Computed values

Nb3AsP2 [No. 8], biaxial ε∥ = +4.5%, (001) plane; DFT (PBEsol); cell length a 12.40 Å; cell parameter along the b axis 3.507 Å; unit-cell parameter c 9.773 Å; mass per unit volume 6.792 g/cm³; mean nearest-neighbour (NN) spacing 2.559 Å; minimum first-shell coordination distance d_min of As 2.613 Å
Nb2W3 [No. 69]; DFT (PBEsol); cell length a 3.190 Å; cell parameter along the b axis 4.502 Å; unit-cell parameter c 22.68 Å; mass per unit volume 15.03 g/cm³; mean nearest-neighbour (NN) spacing 2.737 Å; minimum first-shell coordination distance d_min of W 2.704 Å
RuMoN2 [No. 166], 2 GPa; r2SCAN meta-GGA; cell length a 3.178 Å; unit-cell parameter c 13.48 Å; mass per unit volume 9.507 g/cm³; mean nearest-neighbour (NN) spacing 2.144 Å; minimum first-shell coordination distance d_min of Ru 2.136 Å; longest Ru–neighbour distance in the first coordination sphere 2.136 Å
vacancy-ordered double perovskite cesium chloroplatinate; DFT (PBEsol); cell length a 10.20 Å; mass per unit volume 4.221 g/cm³; mean nearest-neighbour (NN) spacing 2.609 Å; minimum first-shell coordination distance d_min of Cl 2.323 Å; longest Cl–neighbour distance in the first coordination sphere 2.323 Å [experiment: a = 10.19 Å (cubic, powder X-ray diffraction), density 4.197 g/cm³]
Cu2MnSiTe4 [No. 121], 4 GPa; DFT (PBEsol); cell length a 5.884 Å; unit-cell parameter c 11.41 Å; mass per unit volume 6.055 g/cm³; mean nearest-neighbour (NN) spacing 2.505 Å
Ta4WC5 [I4/m], +4.5% uniaxial strain along [001]; DFT (PBE); cell length a 6.994 Å; unit-cell parameter c 4.653 Å; mass per unit volume 14.12 g/cm³; mean nearest-neighbour (NN) spacing 2.200 Å; minimum first-shell coordination distance d_min of Ta 2.196 Å; longest Ta–neighbour distance in the first coordination sphere 2.327 Å
Sr2ZrSnO6 [No. 87]; DFT (PBE); cell length a 5.791 Å; unit-cell parameter c 8.339 Å; mass per unit volume 5.715 g/cm³; mean nearest-neighbour (NN) spacing 2.195 Å
K2CuBiI6 [No. 225]; DFT (PBE); cell length a 11.88 Å; mass per unit volume 4.411 g/cm³; mean nearest-neighbour (NN) spacing 3.139 Å